When unstrained SrCuO2 (Cmcm) is measured, the density is 5.32 g/cm³ (single crystal, X-ray density). When unstrained SrCuO2 (tetragonal, P4/mmm) is measured, a = 3.93, c = 3.43 Å. Calculations on infinite-layer SrCuO2 ((001) biaxial strain, ε = +1.6%) with r2SCAN yield a unit cell dimension a of 3.968 Å, a unit-cell parameter c of 3.422 Å, a D_calc of 5.646 g cm⁻³, an average nearest-neighbor distance of 2.143 Å, a minimum first-shell coordination distance d_min of Sr of 2.620 Å and a longest Sr bond length in the first coordination shell of 2.620 Å.